amorphous In-Ga-Zn oxide (In:Ga:Zn = 2:3:1), O atom (neighbours Ga at 1.82 Å (which has 3 O), Zn at 1.97 Å (4 O), In at 2.26 Å (6 O); 1.74 Å from the defect) at an O vacancy (charge 0; the missing O was bonded to 1 In, 1 Ga and 1 Zn; nearest metals Ga at 1.4 Å, Zn at 2.0 Å, In at 2.0 Å, In at 3.3 Å and Zn at 3.4 Å), 1 eV broadening, energy scale calibrated to ZnO's measured peak
functional: LAK with a full core hole on r²SCAN geometries
remark: not checked against measurements; a learned potential made the glass
peak cross-section of the O K-edge absorption (1st of 4 peaks): 0.97 Mb
peak cross-section of the O K-edge absorption (2nd of 4 peaks): 0.77 Mb
peak cross-section of the O K-edge absorption (3rd of 4 peaks): 0.57 Mb
peak cross-section of the O K-edge absorption (4th of 4 peaks): 0.56 Mb

InGaZnO4 (amorphous, low density, 5.53 g/cm³), O atom (of a hydroxyl; neighbours Zn at 2.05 Å (which has 5 O), In at 2.22 Å (6 O), In at 2.25 Å (6 O); H at 0.967 Å; 0.97 Å from the defect) at interstitial H (charge +1; as a hydroxyl; nearest metals Zn at 2.6 Å, In at 2.7 Å, In at 2.8 Å, Ga at 3.2 Å and Ga at 3.2 Å), broadening width 1 eV, energies corrected to reproduce the experimental peak in ZnO
functional: r²SCAN with half a core hole
remark: not checked against measurements; a learned potential made the glass; includes a lasting rearrangement of the glass
peak cross-section of the O K-edge absorption (1st of 3 peaks): 0.95 Mb
peak cross-section of the O K-edge absorption (2nd of 3 peaks): 1.24 Mb
peak cross-section of the O K-edge absorption (3rd of 3 peaks): 0.52 Mb